Calculated properties

formula  space group  system  method  remark  result
NiFeP  P$\bar{6}$2m  shear strain of +3.6% between the [11$\bar{2}$0] and [0001] directions  SevenNet-l3i5 (machine-learned potential)  -  min. optical phonon freq. at Γ (imag. as negative) 58.64 cm^-1
PtIn2  Fm-3m  +2.25% uniaxial strain along [110], other dimensions held  GGA-PBEsol  -  min. optical phonon freq. at Γ (imag. as negative) 127.3 cm^-1
ZnPt2In  Pmm2  -0.5% biaxial strain in the (010) plane  HSE  -  min. optical phonon freq. at Γ (imag. as negative) 29.22 cm^-1
PbSn$_{5}$As$_{6}$  Cm  -  PET-MAD-S 1.6+D3(BJ) (machine-learned potential)  -  min. optical phonon freq. at Γ (imag. as negative) 35.75 cm^-1
AlZnHgSc  F$\bar{4}$3m  -  PBEsol+SOC  -  min. optical phonon freq. at Γ (imag. as negative) 109.5 cm^-1
L12 Pt$_{3}$V  -  uniaxial strain ∥ [001]: -1.5%  CHGNet 0.3.0 (machine-learned potential)  -  min. optical phonon freq. at Γ (imag. as negative) 50.06 cm^-1
InCuGeS$_{4}$  I$\bar{4}$  -  r²SCAN  -  min. optical phonon freq. at Γ (imag. as negative) 84.14 cm^-1; mean clamped-ion dielectric constant 6.673; orientationally averaged refractive index in the long-wavelength limit 2.583
ordered Ba$_{0.5}$Ca$_{0.5}$As  P$\bar{6}$m2  uniaxial strain ∥ [1$\bar{1}$00]: +1%  r²SCAN  -  min. optical phonon freq. at Γ (imag. as negative) 96.91 cm^-1
CuNCO  Cmcm  -  rev-vdW-DF2  -  min. optical phonon freq. at Γ (imag. as negative) -80.08 cm^-1
Mg$_{4}$SSe$_{2}$Te  P$\bar{4}$m2  -  GGA-PBEsol  -  min. optical phonon freq. at Γ (imag. as negative) 47.23 cm^-1; mean clamped-ion dielectric constant 4.921; orientationally averaged refractive index in the long-wavelength limit 2.218; birefringence Δn (n$_{e}$ − n$_{o}$) 0.002
PbSi$_{3}$C$_{3}$Sn  Pm  with the lattice vectors of GeSi$_{3}$C$_{3}$Sn  PET-OMAD-S (machine-learned potential)  -  min. optical phonon freq. at Γ (imag. as negative) 82.00 cm^-1
Sn$_{2}$GaMn$_{6}$Si$_{3}$  Cmmm  4 GPa  MACE-MPA-0 (machine-learned potential)  doubtful: it relaxed to a cell whose proportions differ from the given one's by over 8%  min. optical phonon freq. at Γ (imag. as negative) 79.23 cm^-1
NbZnF$_{6}$  P312  5 GPa  GGA-PBEsol  -  min. optical phonon freq. at Γ (imag. as negative) 109.8 cm^-1
AlCuNiZr  F$\bar{4}$3m  -  rev-vdW-DF2  -  min. optical phonon freq. at Γ (imag. as negative) 122.6 cm^-1
AlBN$_{2}$  P$\bar{4}$m2  5 GPa  GGA-PBEsol  -  min. optical phonon freq. at Γ (imag. as negative) 424.2 cm^-1; average lattice thermal conductivity at 300 K 142.4 W m⁻¹ K⁻¹; phonon thermal conductivity perpendicular to the c-axis at 300 K 151.4 W m⁻¹ K⁻¹; c-axis κ$_{lat}$ at 300 K 124.4 W m⁻¹ K⁻¹; direction-averaged lattice contribution to the thermal conductivity at 300 K with every element isotopically pure 145.8 W m⁻¹ K⁻¹
FeSi2  Fm-3m  +0.5% biaxial strain in the (111) plane  MACE-MPA-0 (machine-learned potential)  -  min. optical phonon freq. at Γ (imag. as negative) 259.9 cm^-1
Cs2YLuS4  P-3m1  on the lattice of Cs2LaLuS4  r²SCAN  -  min. optical phonon freq. at Γ (imag. as negative) 35.04 cm^-1; mean clamped-ion dielectric constant 4.488; orientationally averaged refractive index in the long-wavelength limit 2.118; birefringence Δn (n$_{e}$ − n$_{o}$) -0.139
Zn$_{2}$GeO$_{4}$  Imma  -  rigid-ion Morse (force field)  -  min. optical phonon freq. at Γ (imag. as negative) 129.3 cm^-1
ordered Al$_{0.8}$Ga$_{0.2}$N  Immm  -2.4% biaxial strain parallel to (001)  GGA-PBEsol  -  min. optical phonon freq. at Γ (imag. as negative) 174.0 cm^-1; mean clamped-ion dielectric constant 5.495; orientationally averaged refractive index in the long-wavelength limit 2.344
Mg2STe  P3m1  -3% uniaxial strain along [0001], other dimensions held  GGA-PBEsol  -  min. optical phonon freq. at Γ (imag. as negative) 25.50 cm^-1
TaAu2  I4/mmm  -  r²SCAN  -  min. optical phonon freq. at Γ (imag. as negative) 113.8 cm^-1
ZnCd$_{2}$MgSe$_{4}$  R3m  -  HSE  -  min. optical phonon freq. at Γ (imag. as negative) 31.66 cm^-1
NiV  Cmmm  with the lattice vectors of VRh  r²SCAN  -  min. optical phonon freq. at Γ (imag. as negative) 85.91 cm^-1
ThSe$_{2}$Cl$_{2}$  C2/m  -3% biaxial strain parallel to (001)  MACE-MPA-0+D3(BJ) (machine-learned potential)  -  min. optical phonon freq. at Γ (imag. as negative) 53.18 cm^-1